Simulation summary

| Formula | Space group | Case | Theory | Remark | Result |
|---|---|---|---|---|---|
| ReI3 | R-3m | - | r²SCAN | - | calculated band gap 0.98 eV |
| monoclinic Al₆TeO₁₂ (101̄) | C2/m | - | r²SCAN | - | E_surf 1.56 J/m^2 |
| orthorhombic MgNiSi | Pnma | - | r2SCAN, from the optical spectrum | - | free-carrier plasma frequency ωp 4.71 eV |
| rhombohedral Y₄Ni₃ZrO₁₄ (0001) | R3̄m | no spin | r2SCAN+U | may be polar | E_surf 1.61 J/m^2 |
| hexagonal YZrPd₆ | P6₃/mmc | - | r²SCAN | - | G 71 GPa; E 186 GPa |
| Cu2Ge3As2Te2 | Cmc21 | - | r2SCAN+rVV10 | - | daylight transmittance at a film thickness of 10 nm 30 %; −Re(ε)/Im(ε) at a wavelength of 1064 nm 0.00; 1064 nm reflectivity 44 %; polarization-dependent reflectance difference (1064 nm) 3 points |
| rhombohedral LiCuSb₂Te₄ (0001) | R3m | - | r²SCAN | - | E_surf 0.18 J/m^2 |
| triclinic Rb₃ReO₅ (010) | P1̄ | - | r²SCAN | - | E_surf 0.23 J/m^2 |